We ran GGA-PBE on TiNF (F-43m) (on the lattice of HfNF) and found that its theoretical minimum direct band gap is 2.068 eV.

When Mg4Mn12CdGa12 (I-43m) is calculated with GGA-PBE, the formation energy from the elements is 0.0 eV atom⁻¹.

When L12 Ni3Pt is calculated with PW91, the density of states N(E) averaged over approximately EF ± 0.2 eV is 1.609 states/eV per atom, the degree of spin polarisation around EF is -70.29 % and the maximum spin magnetic moment on a single atom is 0.759 μ_B.

When HfSi5N8 (I-4) (uniaxial strain ε = -0.8% along [001]) is calculated with GGA-PBEsol, the theoretical minimum direct band gap is 3.436 eV.